With r2SCAN meta-GGA, we obtain for C on O's site with added H near the interface of amorphous HfO2 on amorphous InGaZnO4 (0.9 Å into the amorphous InGaZnO4 from interface 1) (remark: one site in one model; includes a wider rearrangement of the stack; its depth differs with its charge; the passivant doesn't stay bonded at the defect; not checked against measurements) a H binding energy relative to interstitial H 5.8 Å into a-InGaZnO4, positive if bound, EF at the VBM of a-InGaZnO4 of -0.59 eV.